C-type Pr2O3(110) on a CuGaS2(101) substrate by r²SCAN+rVV10 → work of separation 1.16 J/m2, shortest interfacial contact distance 1.81 Å, interface dipole Δ -1.83 eV
ThO2(110) on a Si(100) substrate, coincidence cell 4 by r²SCAN+rVV10 → shortest interfacial contact distance 1.73 Å, interface dipole Δ -3.33 eV